Simulation summary

We ran DFT (LDA) on cerium-doped HfO2 in the polar Pca2_1 phase, Ce on 6.25% of cation sites ((111) film at -2% biaxial strain, one quasi-random Hf30Ce2O64 cell, single domain, axis 1 the long one and 3 along the polarization as counted from fluorite) (remark: not checked against measurements) and found that its piezoelectric constant e33 is -1.93 C/m², its piezoelectric constant e31 is -0.99 C/m², its piezoelectric constant e32 is -1.45 C/m², its piezoelectric constant e15 is -0.04 C/m² and its piezoelectric constant e24 is 0.78 C/m².
We ran PBE0-D3(BJ) on the gas-phase reaction Al(C2H5)2(dmap) → Al(CH3N(CH2)CH2CH(CH3)O)(C2H5) + C2H6 (dmap: 1-dimethylamino-2-propoxide) and found that its magnitude of the transition state's imaginary frequency is 1387 cm-1, its C-H distance in the transition state (breaking bond) is 1.571 Å, its Al-C distance in the transition state (breaking bond) is 2.196 Å and its C-H distance in the transition state (forming bond) is 1.396 Å.
When the reaction Rh(acac)3(g) + 5/2 SiH2Cl2(g) → RhSi(s) + 3 CH3CCH(g) + 3/2 SiCl2(g) + 3 CH2CO(g) + 2 HCl(g) + 3 H2O(g) (acac: acetylacetonate) is calculated with rev-vdW-DF2 (remark: this method missed its lab check, putting depositions too far uphill), the electronic reaction energy is 11.25 eV, the reaction free energy with each gas at 1 bar (200 °C) is 3.47 eV, the reaction free energy with each gas at 1 bar (300 °C) is 1.99 eV and the reaction free energy with each gas at 1 bar (400 °C) is 0.51 eV.
When zirconium-doped HfO2 in the polar Pca2_1 phase, Zr on 25% of cation sites (stress-free, one quasi-random Hf24Zr8O64 cell, uniform polarization reversal through the tetragonal structure) is calculated with DFT-r2SCAN (remark: the same calculation in r2SCAN+rVV10 missed its lab check; real films switch at far lower fields), the intrinsic coercive field from the path's steepest slope (forward) is 17.0 MV/cm and the intrinsic coercive field from the path's steepest slope (backward) is 16.8 MV/cm.
When the intermediate in the aqueous cleavage of the Ga-P bond of Ga(OH)2(H2O)-PH2 (a cluster model of GaP) by acid hydrolysis with H3O⁺ (2 further explicit waters, etchant at 1 mol/L, hydrolysis; at this point: with the bond whole and no new group other than water on the metal) is calculated with ωB97M-V/SMD//B3LYP-D4 (remark: a structure keeps a stray imaginary mode), the Ga-P Wiberg bond order (bond to the leaving group) is 0.66, the intrinsic atomic orbital charge on the central Ga is 1.26 e and the intrinsic atomic orbital charge on the leaving P is 0.30 e.
When the cleavage of the Ge–O bond by H3PO4 in water for the Ge(OH)2F-OSiH3 cluster model of oxidized SiGe (3 further explicit waters, etchant at 1 mol/L, associative path) is calculated with ωB97M-V/SMD//B3LYP-D4 (remark: this method missed its lab check), the Gibbs energy of the product complex relative to the separated reactants (25 °C) is 23.6 kJ/mol.
When Mg_Si–N_O in alpha-quartz O2Si (P3_221) (charge 0, spin 1/2, about C1 symmetry, nucleus: O with 2 Si at 1.60 to 1.62 Å, 2.76 Å from the atom with the most spin) is calculated with r2SCAN on HSE06 geometries, the quadrupole coupling eQVzz/h of ¹⁷O is -5.38 MHz and the net spin on the atom (in its Voronoi cell) is 0.015 electrons.
When a neutral Mg atom interacting with a neutral Ni atom in vacuum (lowest electronic state found, head-on collision, by centre-of-mass energy) is calculated with scalar-relativistic CCSD(T) (remark: not checked against measurements; less sure, as one determinant describes the pair poorly), the distance of closest approach (at 30 eV) is 1.113 Å.
When the reaction Al(CH3)2Cl* → Al(CH3)2* + Cl* on Al-terminated θ-CuAl2(001) precovered with 21.9 Cu per nm² (1.46 nm² cell) is calculated with r2SCAN+rVV10//rev-vdW-DF2 (remark: the same calculation in rev-vdW-DF2 missed its lab check on clean surfaces' barriers; the surface itself rearranges; the layer rearranges into a lower form than its reference; an adsorbed state may be short-lived; it may split as it lands; the layer has a lower arrangement that the search missed; the barrier may be too high, as the path starts above the reactants' lowest state; counts from the reactant's rearranged layer; the top may be too high, as its layer is in a higher form than the reactant's; the layer is metastable), the activation barrier from the adsorbed reactant is 0.48 eV.
We ran r2SCAN+rVV10 on SOCl2 adsorbed on bare C54-TiSi2(001) (coverage 0.64 per nm², reacted: split into S (on Si and Ti), O (on Si and Ti) and 2 × Cl (on Ti), 1 S-O and 2 S-Cl bonds opened) (remark: not checked against measurements; the thin slab distorts; the surface is metastable, as it has a lower form) and found that its reactive adsorption energy from the gas (negative if exothermic) is -10.04 eV.
When Al5Mo (R-3c) (0.2 at.% excess Mo) is calculated with r2SCAN + dilute-defect thermodynamics (remark: this method missed its lab check on diffusion in compounds; a lower path may exist), the effective activation energy at 300 °C of diffusion by the Al interstitial, formation plus migration (along c) is 5.56 eV and the effective activation energy at 300 °C of diffusion by the Mo interstitial, formation plus migration (along c) is 5.75 eV.
When intact adsorbed ZrCl4 on clean CoSi2(111) with the surface stacking sequence Si/Co/Si (coverage 0.91 per nm²) is calculated with r2SCAN on r2SCAN+rVV10 geometries (remark: at best metastable, as a reacted form is lower), the work function with the adsorbate is 5.44 eV.
We ran LDA on r2SCAN+rVV10 geometries on an isolated slab with 3 metal-atom layers built from bulk antipolar Pbca HfO2 in the (100) orientation (indexed on a 10.0 × 5.2 × 5.0 Å cell, bare) (remark: not checked against measurements) and found that its energy of the crystal that it was cut from relative to the bulk monoclinic (P21/c) phase is 28.9 meV per cation.
When an isolated pair of neutral H and Pt atoms (lowest electronic state found, relative to the separate atoms) is calculated with scalar-relativistic ωB97M-V (remark: not checked against measurements; lacks spin-orbit coupling, which matters here), the interaction energy (0.45 Å apart) is 180.8 eV, the interaction energy (0.5 Å apart) is 131.2 eV, the interaction energy (0.6 Å apart) is 70.81 eV, the interaction energy (0.7 Å apart) is 38.76 eV, the interaction energy (0.8 Å apart) is 20.84 eV and the interaction energy (0.9 Å apart) is 10.44 eV.
We ran DFT-r2SCAN on V_O–H_i in hafnon (HfO4Si) (charge -1, C1 symmetry, local vibrational mode: the 2nd highest of 2) (remark: may lie within the host's longitudinal optical band) and found that its share of the mode's kinetic energy (on the defect's H) is 0.77, its share of the mode's kinetic energy (on an O 2.17 Å from the defect's H) is 0.11 and its angle of the motion from the c axis (for the defect's H) is 33 degrees.
When the band of the bend of GeH bonded to Ge and two Si (4 modes per cell) at the reacting site before the step H* + H* → H2(g) (at two bonded surface atoms (Ge-H and Ge-H)) on H-covered Si(110) surface (1.3 nm² cell) is calculated with rev-vdW-DF2 (remark: not checked against measurements), the infrared intensity (per cell, field normal to the surface) is 2.3 km/mol.
When gaseous Re(O)H (name: hydridooxorhenium) is calculated with r2SCAN-D4//ωB97X-D3(BJ) (remark: the singlet is spin-contaminated, so the true gap is probably about twice this; a ground state's spin is unsure), the electronic energy of the singlet relative to the triplet is 0.11 eV.
When the band of the antisymmetric C-H stretch of CH3 bonded to N (2 modes per cell) at the reacting site before the step NMe2* + H* → HNMe2 (earlier: HNMe2 dissociates at a bond to H) on bare Ru(0001) surface (1.0 nm² cell) is calculated with r2SCAN+rVV10 (remark: such values missed their lab check in r2SCAN+rVV10), the harmonic wavenumber (intensity-weighted mean) is 3036 cm-1, the anharmonic wavenumber (Morse estimate) is 2886 cm-1 and the harmonic wavenumber with D in place of H is 2251 cm-1.
When an H atom (neighbours In at 1.75 Å (which has 4 O), In at 2.45 Å (4 O); nearest O at 2.81 and 2.93 Å) at an O vacancy holding two H (charge 0; as two H on metals; the missing O was bonded to 2 In and 1 Zn; nearest metals In at 2.0 Å, In at 2.4 Å, Zn at 3.2 Å, Ga at 3.3 Å and Ga at 3.6 Å) in amorphous InGaZnO4 is calculated with LAK on r2SCAN geometries (remark: such values missed their lab check, which had only other elements; a learned potential made the glass), the quadrupole coupling C_Q of ²H is 0.058 MHz and the field-gradient asymmetry η is 0.23.
When polar orthorhombic (Pca21) Hf0.5Zr0.5O2 with Ca on 3.12% of the cation sites and compensating vacancies on 1.56% of the O sites ((111) film at +2% biaxial strain, one quasi-random Zr16Hf15CaO63 cell, single domain, axis 1 the long one and 3 along the polarization as counted from fluorite) is calculated with r2SCAN+rVV10 (remark: not checked against measurements), the piezoelectric constant d33,f of a clamped film (along its normal) is 0.38 pm/V.
When the N_Se defect in cristobalite-like GeSe2 (I-42d) is calculated with r2SCAN+rVV10 with HSE06 band edges + a polaron self-interaction correction (remark: this method missed its lab check on levels), the zero phonon line (electron capture at charge 0) is 1.82 eV, the relaxation energy (electron capture at charge 0) is 0.38 eV, the mean phonon energy (electron capture at charge 0) is 34 meV, the lower bound on the Huang Rhys factor (electron capture at charge 0) is 11.3, the classical barrier to nonradiative capture (electron capture at charge 0) is 1.35 eV and the emission width at 300 K (electron capture at charge 0) is 0.35 eV.
When the gas-phase dissociative ionization e⁻ + AuMe3(PMe3) → AuMe3⁺ + PMe3 + 2 e⁻ is calculated with B2GP-PLYP-D3(BJ)//ωB97X-D3(BJ) (remark: not checked against measurements), the thermochemical threshold energy at 0 K is 10.02 eV.
We ran CCSD(T)//ωB97X-D3(BJ) on gaseous C2F5 (name: pentafluoroethyl radical) (remark: not checked against measurements) and found that its vertical ionization energy is 10.67 eV, its vertical electron affinity is 0.75 eV and its anion vertical detachment energy is 2.94 eV.
When an O atom (neighbours Ga at 1.84 Å (which has 4 O), Ga at 1.86 Å (4 O), Zn at 2.00 Å (4 O); H at 2.29 Å; 2.3 Å from the defect) at interstitial H (charge 0; as H on metal; nearest metals Zn at 1.9 Å, Ga at 2.2 Å, Ga at 2.8 Å, Ga at 2.9 Å and Ga at 3.0 Å) in a-GaZnO (Ga:Zn = 5:1) is calculated with LAK on r2SCAN geometries (remark: a learned potential made the glass; this form is never the stable one in HSE06), the isotropic ¹⁷O hyperfine coupling is -58.1 MHz, the principal ¹⁷O hyperfine value (smallest in size) is -42.9 MHz, the principal ¹⁷O hyperfine value (middle in size) is -43.1 MHz and the principal ¹⁷O hyperfine value (largest in size) is -88.3 MHz.